Q: What does HSE06 hybrid DFT give for Li4SrBi2 [R-3m]?
A: The calculated minimum direct band gap is 1.26 eV, the calculated band gap with SOC is 0.35 eV and the calculated minimum direct band gap with spin-orbit coupling is 0.64 eV.

Task: estimate the HSE06 hybrid DFT result for Zn2PdF6 [P-31m].
Answer: calculated minimum direct band gap 4.23 eV

Q: What does HSE06 hybrid DFT give for SrCr3O(PO4)3 [P2_1/m]?
A: The calculated bandgap is 2.85 eV.

Task: estimate the r2SCAN+rVV10 result for Rb3LiCu2Cl8 [C2/m].
Answer: electron effective mass m* 5.80 m_0